Within DFT (r2SCAN), Sn$_{2}$Ir$_{2}$Ba in P4/nmm is found to have a width of hyperbolic range of 0.00 eV and a mean interband ε2 from 800 to 2500 nm of 39. Within DFT (r2SCAN), InPd$_{3}$Sb$_{2}$ in P2$_{1}$/m is found to have a width of hyperbolic range of 0.00 eV and a mean interband ε2 from 800 to 2500 nm of 44. Ni2SbSe3 in R-3m was studied in r²SCAN+rVV10, where its width of hyperbolic range equals 0.00 eV and its mean interband ε2 from 800 to 2500 nm equals 42. La2Pd2Pt4P in I4/mmm was studied in DFT (r2SCAN), where its width of hyperbolic range equals 0.00 eV and its mean interband ε2 from 800 to 2500 nm equals 35. EuNi2Si2N in I4/mmm was studied in DFT (r2SCAN), where its width of hyperbolic range equals 0.00 eV and its mean interband ε2 from 800 to 2500 nm equals 27. Within DFT (r2SCAN), Ni$_{5}$Y$_{2}$B$_{4}$ in C2/m is found to have a width of hyperbolic range of 0.00 eV and a mean interband ε2 from 800 to 2500 nm of 34. GaPt$_{4}$Ca$_{2}$Ge$_{3}$ in P-4m2 was studied in DFT (r2SCAN), where its width of hyperbolic range equals 0.00 eV and its mean interband ε2 from 800 to 2500 nm equals 42. Ni$_{4}$YGe$_{2}$ in P4$_{2}$/mnm was studied in DFT (r2SCAN), where its width of hyperbolic range equals 0.00 eV and its mean interband ε2 from 800 to 2500 nm equals 44. RhAlO$_{2}$ in P6$_{3}$/mmc was studied in DFT (r2SCAN), where its width of hyperbolic range equals 2.10 eV and its mean interband ε2 from 800 to 2500 nm equals 7.2. Cu$_{2}$PtMgSc$_{4}$ in R-3m was studied in DFT (r2SCAN), where its width of hyperbolic range equals 0.00 eV and its mean interband ε2 from 800 to 2500 nm equals 31. GaRh$_{2}$Sc$_{6}$ in Immm was studied in DFT (r2SCAN), where its width of hyperbolic range equals 0.00 eV and its mean interband ε2 from 800 to 2500 nm equals 40. Within DFT (r2SCAN), Ca2Cu4In3 in Cmce is found to have a width of hyperbolic range of 0.00 eV and a mean interband ε2 from 800 to 2500 nm of 44.